First-principles data

Formula; Symmetry; Case; Method; Electron effective mass [electron masses]; lab value
Ga₂Hf₂O₇; No. 12; -; HSE06; 0.43; -
Ga2O3; Cmcm; on the lattice of Al2O3; r2SCAN; 0.27; Ga2O3 (β, C2/m): electron mass 0.28 m_e (isotropic average, n-type, optical Hall effect)
F; No. 87; under 2 GPa; vdW-DF-cx; 2.88; -
CaTlInPbBr₆; No. 146; -; r2SCAN; 1.16; -